We ran LDA on a (10-10) film of Mn2AlO6 (about 8 Å thick (on the ordered crystal's own axes), with Cr for the outermost Mn) and found that its largest spin moment on one atom is 2.269 μB.
We ran r2SCAN+D3(BJ)-ATM on selenium-site chlorine (Cl_Se) (3-fold site) in Bi10 Se3 (R-3m) (1 in every 12 substituted) and found that its substitution energy is -0.17 eV.
We ran r2SCAN on a neutral platinum monovacancy (V_Pt) (site 5 of 5) in Ga1 Pt12 Sn3 (P4/mmm) (supercell of 32 atoms) and found that its mean outward shift of the defect site's first shell of neighbours is -0.032 Å and its largest shift of a host atom is 0.149 Å.
When neutral tellurium on the chromium site (Te_Cr) (next to 2 Se and 4 Te) in Cr5 Se2 Te6 (C2/m) (supercell of 26 atoms) is calculated with PBEsol, the density of states within about 0.4 eV of the Fermi level is 0.400 states/eV per atom, the spin polarisation near the Fermi level is 53.90 %, the net spin moment of the cell is 26.04 μB and the largest spin moment on one atom is 2.910 μB.
We ran LDA on aluminum-site cadmium (Cd_Al) (next to 6 Al and 6 V) in Al3 V2 (P4/m) (1 in every 18 substituted) and found that its density of states within about 0.4 eV of the Fermi level is 0.731 states/eV per atom.
When an Au1 Ca1 Sn1 Y1(110) slab (F-43m) (12.9-Å-thick slab) is calculated with LDA (remark: doubtful: it includes the strain energy of another functional's geometry), the surface energy is 0.85 J/m².
When the (010) surface of CsSnF2Br (Cm) (3.6 Å film) is calculated with HSE06+BSE, the binding energy of the lowest direct exciton is 2.224 eV and the energy of the lowest bright exciton is 1.737 eV.
We ran PBEsol+D3 on a neutral gallium monovacancy (V_Ga) (next to 3 As and 1 P) in Al3 As5 Ga3 P1 (Pm) (supercell of 24 atoms) (remark: doubtful) and found that its net spin moment of the cell is 0.076 μB and its largest spin moment on one atom is 0.041 μB.
When VRh3 (Pm-3m) is calculated with HSE06 (remark: doubtful: it includes the strain energy of another functional's geometry), the formation energy is -0.50 eV per atom.
We ran HSE06 on the (11-20) surface of In3AlO6 (P-6m2) (6.8 Å film) and found that its ionization potential is 6.90 eV.
We ran PBEsol on a (010) surface slab of Co6 Ta1 Ti5 (~12 Å thick ({110} of the parent cubic lattice), outermost Co replaced by Ni) and found that its density of states within about 0.2 eV of the Fermi level is 1.239 states/eV per atom and its spin polarisation near the Fermi level is -0.36 %.
When neutral ruthenium on the cobalt site (Ru_Co) in Co1 Ga1 Ru1 Si1 (F-43m) (32-atom supercell, elemental reference states) is calculated with HSE06 (remark: doubtful: it includes the strain energy of another functional's geometry), the formation energy is -1.76 eV.
We ran rVV10 on Sn2GeS2Se4 (C2/m) and found that its shear modulus (Hill average) is 16.63 GPa, its Young's modulus (Hill average) is 43.33 GPa and its Poisson's ratio (Hill average) is 0.303.
We ran HSE12s on an Al1 Ta5 W4(110) slab (P4/mmm) (6.9-Å-thick slab) (remark: doubtful) and found that its density of states within about 0.2 eV of the Fermi level is 0.731 states/eV per atom.
We ran PBEsol on Ge3 Pb4 Sn1 (Cm) and found that its formation energy is 0.24 eV per atom.
When Ag1 Br6 Cs2 Pb1 (I4/m) is calculated with rev-vdW-DF2, the density of states within about 0.4 eV of the Fermi level is 0.181 states/eV per atom.